Computed values

gaseous RhH(SiHCl2)Cl(CO)2 / ωB97X-D3(BJ) / permanent electric dipole moment (μ): 3.25 D
intact N2 molecule in the interstitial space of amorphous In–Ga–Zn oxide (In/Ga/Zn = 2/1/1), next to a void, where at charge 0 it settles as molecular N2, one N forming a 2.43 Å bond to In and the other lacking metal bonds, Fermi level at the bottom of the conduction band, N2 gas as the reference state / HISS (remark: a learned potential made the glass; not checked against measurements; without dispersion; one site in one model) / formation energy of the defect in the 0 charge state: 1.92 eV
amorphous In2O3, O atom (bonded to 4 In at 2.14 to 2.35 Å), defect-free, quenched sample 1 / r²SCAN (remark: such values missed their lab check; a learned potential made the glass) / ¹⁷O quadrupolar coupling constant C_Q: -2.18 MHz / EFG asymmetry parameter η: 0.84
gas-phase reaction Si(NHEt)(OMe)3 → Si(NH2)(OMe)3 + C2H4 / r2SCAN-D4//PBE0-D3(BJ) (remark: not checked against measurements) / enthalpy of reaction at 298 K: 71.5 kJ mol⁻¹
CH3CH(CH2)O–TiSi2(131) adsorption system (Strukturbericht C54 substrate, Si/Ti termination, Miller indices in the a < b < c setting) / RPBE//rev-vdW-DF2 (remark: the same calculation in rev-vdW-DF2 missed its lab check) / formation energy relative to CH4(g), H2O(g) and H2(g): 1.94 eV
amorphous InGaZnO4, O atom (bonded to 2 In and 1 Zn; 3.02 Å from the defect) at an O vacancy holding one H (charge -1; as H on metal; the missing O was bonded to 2 In and 2 Zn; nearest metals In at 2.0 Å, Zn at 2.0 Å, In at 2.5 Å, Zn at 2.8 Å and Ga at 3.6 Å) / r²SCAN (remark: such values missed their lab check; a learned potential made the glass; it may ionize in a larger cell; metals trap two of the electrons, and in HSE06 such forms are almost never as stable as charge +1) / ¹⁷O quadrupolar coupling constant C_Q: 3.93 MHz / EFG asymmetry parameter η: 0.45
(101) surface of α-cristobalite SiO2 with a single-silanol density of 4.9 nm⁻², Cl atom (in Cl3H3MoN2; bonded to Mo; accepting 2 H bonds from O) of the adsorbed product of the step O-MoCl4* + N2H4 → O-MoCl3(NHNH2)* + HCl (earlier: MoCl5 binds at O-H and loses Cl as HCl), adsorption density 0.61 nm⁻² / r2SCAN ΔSCF on r2SCAN+rVV10 geometries (remark: not checked against measurements; the product may have lower forms) / Cl 2p3/2 binding energy shift relative to Cl bonded to H in gas-phase HCl: -3.33 eV / ΔBE_initial(Cl 2p3/2) vs. Cl bonded to H in HCl(g): -0.98 eV / screening term in ΔE_B(Cl 2p3/2) relative to H-bound Cl in HCl(g): -2.35 eV
pristine TiN(100), N atom (bonded to N and 5 Ti of the surface) of adsorbed atomic N, adsorption density 0.86 nm⁻² / PBEsol ΔSCF on r2SCAN+rVV10 geometries (remark: not checked against measurements; a bond of the surface opens) / N 1s CLS relative to N coordinated to 3 H in an isolated NH3 molecule, with the pre-adsorption surface work function added: -4.06 eV
otherwise H-covered Si(110), band of the bend of SiH bonded to three Si (4 modes per cell) at the reacting site before the step Si2H5* → SiH* + SiH4(g) (at two bonded surface atoms (Si-Si2H5 and Si-H)), 1.3 nm² cell / r2SCAN+rVV10 / intensity-weighted mean harmonic frequency: 627 cm^-1 / harmonic frequency with H replaced by D: 468 cm^-1
gas-phase abstraction Rh(acac)(cod) + OH → Rh(CH3C(O)CHC(CH2)O)(cod) + H2O, acac: acetylacetonate, cod: 1,5-cyclooctadiene / r2SCAN-D4//ωB97X-D3(BJ) (remark: the same calculation in ωB97M-V missed its lab check on activation energies; part of the path wasn't followed, so the barrier may be higher) / doublet TS enthalpy relative to isolated reactants (T = 298 K): -40.5 kJ mol⁻¹
wurtzite GaN with Zn on 4.17% of the cation sites and Zr on 4.17% of the cation sites, stress-free, one quasi-random Ga44Zn2Zr2N48 cell / r2SCAN+rVV10 / cell volume divided by the number of cation sites: 22.99 Å3 / c/a: 1.623 / mean internal coordinate u: 0.3776
CoSi2 (cobalt disilicide) in Fm-3m, Ni in solid solution, chemical-potential range limited by precipitation of the pure elements or by vacancies forming spontaneously, without other compounds as competing phases / r²SCAN (remark: this method missed its lab check; this route is in doubt) / equilibrium activation energy Q for diffusion via Co vacancies in the Co-rich limit, measured from its lowest-energy site: 5.34 eV / equilibrium activation energy for diffusion by the Si vacancy mechanism, relative to its most stable site (Co-rich limit): 4.22 eV / equilibrium activation energy for diffusion by the Co vacancy mechanism, relative to its most stable site (Si-rich limit): 3.51 eV / equilibrium activation energy Q for diffusion via Si vacancies in the Si-rich limit, measured from its lowest-energy site: 6.07 eV